Task: estimate the r2SCAN+rVV10 shifted to the HSE06 gap result for MgCa2Sb2 (space group P21/c).
Answer: n (λ = 589 nm, E at 41° to a) 3.82, n (λ = 589 nm, E at 38° to c) 3.86 and n (E ∥ b, λ = 589 nm) 3.87

Task: estimate the r2SCAN+U+rVV10 shifted to the HSE06 gap result for Mn2Cl3F (space group C2/m).
Answer: n(589 nm) nearly ⊥ bc 1.71, n (λ = 589 nm, E at 4° to c) 1.74 and n (E ∥ b, λ = 589 nm) 1.74

Task: estimate the r2SCAN shifted to the HSE06 gap result for Li4InTaO6 (space group C2).
Answer: n(589 nm, E ⊥ ab) 1.90, n (E ∥ b, λ = 589 nm) 1.96 and refractive index along the a axis at 589 nm 1.97

Q: What does r2SCAN shifted to the HSE06 gap give for Ru2Tm5O12 (space group C2/m)?
A: The index of refraction for c-polarized light (589 nm) is 2.19, the refractive index along a* (λ = 589 nm) is 2.45 and the n (E ∥ b, λ = 589 nm) is 2.69.

Task: estimate the r2SCAN+rVV10 shifted to the HSE06 gap result for PdHg2TlBr8 (space group P-1).
Answer: index of refraction at 589 nm for light polarized almost perpendicular to the ac-plane 2.24, refractive index along a* (λ = 589 nm) 2.55 and n (λ = 589 nm, E at 4° to c) 3.93

Q: What does r2SCAN shifted to the HSE06 gap give for Y2CeLi3S6 (space group C2/m)?
A: The n(589 nm, E ⊥ ab) is 2.15, the refractive index along the a axis at 589 nm is 2.24 and the n (E ∥ b, λ = 589 nm) is 2.24.

Q: What does r2SCAN shifted to the HSE06 gap give for NaSr3Be3B3O9F4 (space group R3m)?
A: The refractive index at 589 nm (E ⊥ c) is 1.59 and the index of refraction for c-polarized light (589 nm) is 1.55.

Q: What does r2SCAN+rVV10 shifted to the HSE06 gap give for In2HfF6 (space group P-3m1)?
A: The refractive index at 589 nm (E ⊥ c) is 2.49 and the index of refraction for c-polarized light (589 nm) is 1.69.

Task: estimate the r2SCAN shifted to the HSE06 gap result for RuRb4O5 (space group C2).
Answer: n (E ∥ b, λ = 589 nm) 1.86, n (λ = 589 nm, E at 60° to a) 1.91 and n (λ = 589 nm, E at 21° to c) 2.12

Task: estimate the r2SCAN shifted to the HSE06 gap result for TlAlSn2F8 (space group P-1).
Answer: n (λ = 589 nm, E at 48° to a) 1.73, n (λ = 589 nm, E at 10° to c) 1.79 and principal refractive index at 589 nm (48° from b) 1.84

Task: estimate the r2SCAN shifted to the HSE06 gap result for ScAsS (space group Pnma).
Answer: refractive index along the a axis at 589 nm 4.40, n (E ∥ b, λ = 589 nm) 5.08 and index of refraction for c-polarized light (589 nm) 3.69

Task: estimate the r2SCAN+rVV10 shifted to the HSE06 gap result for In2SrS4 (space group Cccm).
Answer: refractive index along the a axis at 589 nm 2.56, n (E ∥ b, λ = 589 nm) 2.36 and index of refraction for c-polarized light (589 nm) 2.35

Q: What does r2SCAN shifted to the HSE06 gap+SOC give for Na2LiBiBr6 (space group R3)?
A: The refractive index at 589 nm (E ⊥ c) is 2.14 and the index of refraction for c-polarized light (589 nm) is 2.09.

Task: estimate the r2SCAN shifted to the HSE06 gap result for BaNb2O3(AsO4)2 (space group R-3m).
Answer: refractive index at 589 nm (E ⊥ c) 1.99 and index of refraction for c-polarized light (589 nm) 1.95

Task: estimate the r2SCAN+rVV10 shifted to the HSE06 gap result for Tl2CdBr3F (space group Immm).
Answer: refractive index along the a axis at 589 nm 2.13, n (E ∥ b, λ = 589 nm) 2.20 and index of refraction for c-polarized light (589 nm) 2.24

Q: What does r2SCAN+rVV10 shifted to the HSE06 gap give for ScNaAt4 (space group P2/m)?
A: The n (λ = 589 nm, E at 40° to c) is 2.39, the n (λ = 589 nm, E at 42° to a) is 2.54 and the n (E ∥ b, λ = 589 nm) is 2.68.